{"formula": "intermediate in the aqueous cleavage of the Ti-N bond of TiF3-NHTi(OH)3 (a cluster model of the oxidised surface of a nitride of Ti) by HF2⁻", "case": "3 further explicit waters, etchant at 1 mol/L, a path on which the metal first binds the new group; at this point: with the bond whole and a new group other than water on the metal", "xc": "B3LYP-D4/C-PCM", "Ti-N bond distance (bond to the leaving group) [Å]": 2.143, "interatomic distance between Ti and O in the new bond [Å]": 2.055, "∠(new bond, bond to LG) [deg]": 89}